DFT results

Compound; Case; Method; Remark; NQCC C_Q for ¹⁷O [MHz]
InGaZnO4 in a low-density amorphous state at 4.75 g/cm³; "O atom (bonded to 1 In and 2 Ga; 3.08 Å from the defect) at an O vacancy (charge 0; the missing O was bonded to 1 In, 1 Ga and 1 Zn; nearest metals In at 1.7 Å, Ga at 1.7 Å, Zn at 2.4 Å, Ga at 3.0 Å and Zn at 3.7 Å)"; LAK on r2SCAN geometries; "such values missed their lab check; a learned potential made the glass"; 4.26